Computed values

Task: estimate the DFT-r2SCAN result for molybdenum monocarbide [P-6m2, No. 187].
Answer: lattice constant a 2.912 Å, lattice constant c 2.817 Å and energy of formation (against diamond) -0.21 eV/atom
Experiment gives MoC (P-6m2) a = 2.898, c = 2.809 Å (WC type, 298 K).

Task: estimate the PBEsol ΔSCF on r2SCAN+rVV10 geometries result for a surface O atom (bonded to Ga, and to Mo of the adsorbate; 0.4 Å above the adsorbate-free surface's top heavy atom) beside the adsorbed product of the step MoO2Cl2 → MoO2Cl* + Cl* on clean β-Ga2O3(010) slab (coverage 0.73 per nm²) (remark: its lab check passed, but had no case like this; the surface is metastable, as it has a lower form; the product may have lower forms).
Answer: core-level O 1s binding energy (from the vacuum level of the adsorbate-free surface, calibrated to one measured line) 537.07 eV and core-level O 1s binding-energy shift (relative to the substrate's own line) 0.64 eV

Q: What does DFT-r2SCAN give for interstitial F at the Si-terminated CoSi2(111)/Ta-terminated WC-type TaN(0001) coincidence interface (one solute atom per 0.86 nm², matched at 7:12 surface cells, rotated by 10.9°, TaN strained by -2.2% and -2.2%) (remark: not checked against measurements; an idealized interface, with no sites tried inside the TaN; the conductor would break within itself first)?
A: The free-surface segregation energy from an interstitial site in bulk CoSi2 (negative if bound) (solute on the TaN fracture surface) is -5.55 eV.

Q: What does rev-vdW-DF2 give for SiH2OC(CH3)(CHC(CH3)(O)) on NiSi(111) terminated by both Ni and Si?
A: The shortest bond from adsorbate C to surface Si is 1.95 Å, the shortest bond from adsorbate O to surface Si is 1.76 Å, the shortest bond from adsorbate O to surface Ni is 2.09 Å, the shortest bond from adsorbate Si to surface Ni is 2.28 Å, the longest C-C bond length within the adsorbate is 1.57 Å and the longest C-O bond length within the adsorbate is 1.51 Å.

Task: estimate the DFT-r2SCAN result for rock salt-type Al0.83Sc0.17N:Y (16.7% of cations) (stress-free, one quasi-random Al32Sc8Y8N48 cell) (remark: the same calculation in r2SCAN+rVV10 missed its lab check).
Answer: energy relative to the wurtzite phase 249.5 meV per formula unit

Task: estimate the transition-state theory on optB88-vdW//r2SCAN+rVV10 (no better than guessing on published processes) result for the initial uptake of bis(tert-butylimido)bis(dimethylamido)molybdenum after the inhibitor butylphosphonic acid (100 Pa; a full layer wherever it stays) on bare (100) face of TiN vs. amorphous SiO2 with 4.1 OH per nm² (precursor at 10 Pa) (remark: r2SCAN+rVV10 missed its lab check on sticking probabilities; first steps on ideal surfaces, not a film's selectivity; one patch of a glass that a learned potential made; the slab has a lower form; this approach missed its lab check on selectivity; uptake on SiO2 is rough; uptake on TiN(100) is rough).
Answer: log10 of the uptake rate on TiN(100) over that on SiO2 (150 °C) -113.6, log10 of the uptake rate on TiN(100) over that on SiO2 (250 °C) -93.5 and log10 of the uptake rate on TiN(100) over that on SiO2 (350 °C) -78.8

Q: What does DFT-r2SCAN give for the substitutional Ru-F pair (both on Cu sites) in copper [Fm-3m, No. 225] (108-site supercell, 2.90 Å apart, on lattice sites 2.53 Å apart, sharing no host neighbours) (remark: this method missed its lab check on indium's pairs in Cu and Ag)?
A: The binding energy (positive if they attract) is -0.157 eV.

Task: estimate the TASK result for a Si vacancy near the SiO2/4H-SiC interface, with SiO2 on both polar faces (5.8 Å into the 4H-SiC from interface 1, the Si face, (0001), of 4H-SiC against SiO2, at a site bonded to 4 C) (remark: one site in one model; a metastable level in HSE06; the defect moves or rebonds away from this site; the same calculation in HSE06 missed its lab check).
Answer: transition level above valence band of 4H-SiC (0/-1) 1.46 eV

Task: estimate the r2SCAN+rVV10 result for Hf0.5Zr0.5O2:Mn (Pca2₁, 3.12% cation-site substitution, 1.56% of O sites vacant for charge balance) (stress-free, one quasi-random Zr16Hf15MnO63 cell, lowest unconstrained path found for polarization reversal in 32 formula units).
Answer: volume per cation site (at the transition state) 33.47 Å³ and theoretical band gap (at the transition state) 2.50 eV

Q: What does rev-vdW-DF2 give for CH3OH on Ir(111) in the presence of preadsorbed EtCp (1.9 ligands/nm²) (1.61 nm² cell) (remark: this method missed its lab check on clean surfaces)?
A: The adsorption energy (negative if bound) is -0.58 eV.

Q: What does LAK on r2SCAN geometries give for an In atom (bonded to 5 O; 2.37 Å from the defect) at interstitial H (charge +1; as a hydroxyl; nearest metals In at 2.4 Å, In at 2.6 Å, In at 2.8 Å, In at 2.9 Å and In at 3.4 Å) in a-InGaZnO (In:Ga:Zn = 3:1:2) (remark: such values missed their lab check, which had only other elements; a learned potential made the glass)?
A: The quadrupole coupling C_Q of ¹¹⁵In is -167 MHz.

Task: estimate the r2SCAN+rVV10//rev-vdW-DF2 result for NH2NH on Ru(0001) precovered with 1.3 ethylbenzene molecules per nm² (1.59 nm² cell, PhEt: ethylbenzene) (remark: the same calculation in rev-vdW-DF2 missed its lab check on clean surfaces).
Answer: formation energy (against NH3(g) and H2(g)) 0.42 eV

Task: estimate the LAK on r2SCAN geometries result for a Ga atom (bonded to 4 O; to 5 O without the defect; 2.58 Å from the defect) at an O vacancy (charge +2; the missing O was bonded to 2 In, 1 Ga and 1 Zn; nearest metals Zn at 2.0 Å, In at 2.4 Å, Ga at 2.6 Å, In at 2.8 Å and Zn at 3.2 Å) in InGaZnO4 quenched into the amorphous state at 3 K ps⁻¹ (remark: such values missed their lab check; a learned potential made the glass).
Answer: quadrupole coupling C_Q of ⁷¹Ga 27.5 MHz

Q: What does optB88-vdW//rev-vdW-DF2 give for the bond scission of adsorbed SiHBr3 that gives SiBr3* and H* on molybdenum (321) (remark: the same calculation in rev-vdW-DF2 missed its lab check; it probably has a faster way to split; only an estimate, as no saddle converged; a reactant or product has no intact minimum)?
A: The energy of the transition state relative to the gas-phase reactant is -1.10 eV.

Q: What does r2SCAN+rVV10 give for SiMe3(OMe) adsorbed on bare Ge(100), with buckled dimers (p(2×2)) (coverage 0.78 per nm², intact)?
A: The deformation energy of the surface is 0.12 eV, the deformation energy of the adsorbate is 0.17 eV, the interaction energy of the deformed adsorbate and surface is -1.32 eV and the nonlocal dispersion term of the adsorption energy is -0.39 eV.

Task: estimate the PBE0-D3(BJ)//ωB97X-D3(BJ) result for the gas-phase dissociative electron attachment e⁻ + Mo(iPr)Cl5 → Mo(iPr)Cl4 + Cl⁻ (remark: not checked against measurements).
Answer: thermochemical threshold energy at 0 K -2.04 eV

Q: What does ωB97M-V//ωB97X-D3(BJ) give for gaseous SF4Cl⁺ (cation of: chlorotetrafluorosulfur)?
A: The ground-state spin multiplicity is 1.

Q: What does HSE06 on r2SCAN+rVV10 geometries give for a free-standing Hf0.5Zr0.5O2 slab (parent phase: monoclinic P21/c, orientation: (100), cation layers: 6) (Hf and Zr in alternate planes, at +3% biaxial strain, bare) (remark: not checked against measurements; the k-mesh can miss a band edge)?
A: The ionisation energy (mean of both faces) is 8.29 eV, the electron affinity (mean of both faces) is 3.35 eV and the theoretical band gap (counting any surface states) is 4.94 eV.

Task: estimate the ωB97M-V without VV10//ωB97X-D3(BJ) result for gaseous Cu(NH3) (name: amminecopper).
Answer: dipole moment 4.88 D

Task: estimate the HSE06 (partly with r2SCAN force constants) + T-matrix and Boltzmann transport result for tin incorporated on the gallium sublattice in gallium antimonide (charge +1, no free-carrier scattering, 1e20 defects/cm³) (remark: the same calculation in r2SCAN missed its lab check on dopants that give free carriers; the defect's scattering is probably a little low).
Answer: lattice thermal conductivity at 300 K (free paths limited by boundaries to 20 nm) 4.39 W/(m K), lattice thermal conductivity at 300 K (free paths limited by boundaries to 100 nm) 9.92 W/(m K) and lattice thermal conductivity at 300 K (free paths limited by boundaries to 1000 nm) 20.5 W/(m K)

Q: What does RPBE ΔSCF on r2SCAN+rVV10 geometries give for a C atom (bonded to H, 2 C and Ru; C-C 1.43 Å, C-Ru 2.18 Å) of gaseous (2,4-dimethylpentadienyl)(ethylcyclopentadienyl)ruthenium (Ru(EtCp)(dmpd)) (isolated molecule) (remark: its lab check passed, but lacked some of these elements)?
A: The core-level C 1s binding energy (from the vacuum level, calibrated to one measured line) is 289.90 eV and the core-level C 1s binding-energy shift (relative to C bonded to 4 H in gaseous CH4) is -0.94 eV.

Task: estimate the DFT-r2SCAN result for tantalum nitride [P-6m2, No. 187] (WC-type structure, under a constant hydrostatic tension of 2 GPa, in tension along [2-1-10], other stresses relaxed, stress and strain counted from the hydrostatic state).
Answer: shortest Ta-N distance (among the unstrained crystal's neighbours, at the highest stress) 2.15 Å and longest Ta-N distance (among the unstrained crystal's neighbours, at the highest stress) 2.43 Å

Q: What does scalar-relativistic PBE0 give for a pair of neutral Rb and Tl atoms in vacuum (lowest electronic state found, classical scattering by the repulsive part of the potential, by centre-of-mass energy) (remark: not checked against measurements)?
A: The momentum-transfer cross section (at 100 eV) is 5.57 Å², the momentum-transfer cross section (at 300 eV) is 3.50 Å², the momentum-transfer cross section (at 1000 eV) is 1.99 Å² and the momentum-transfer cross section (at 3000 eV) is 1.09 Å².

Q: What does r2SCAN+rVV10 give for tetragonal P42/nmc ZrO2 with Y substituting 3.12% of the cation sites and F substituting 1.56% of the anion sites (stress-free, one quasi-random Zr31YO63F cell) (remark: not checked against measurements)?
A: The mean optical permittivity is 5.04.